Simulation summary

Al5CoNb (space group No. 123), Ir_Co, 1 of 4 replaced by r2SCAN+rVV10 => density of states within about 0.4 eV of the Fermi energy 0.439 states/eV per atom
RuMoNb2 (space group No. 225), neutral N_i, simulation box of 32 atoms by OFR2 => density of states within about 0.4 eV of the Fermi energy 0.516 states/eV per atom
Fe4CoNi15 (space group P4/mmm) by PBEsol => density of states within about 0.4 eV of the Fermi energy 0.982 states/eV per atom, spin polarisation near the Fermi level -64.66 %, isotropic shear modulus μ (Hill approximation) 108.6 GPa, modulus of elasticity (Hill average) 280.8 GPa, elastic stiffness constant C11 319.1 GPa, elastic stiffness constant C12 182.6 GPa
NiPtCo2Fe6 (space group No. 99) by HISS => density of states within about 0.4 eV of the Fermi energy 0.245 states/eV per atom, spin polarisation near the Fermi level -20.79 %, largest single-site spin moment (m_max) 3.556 μ_B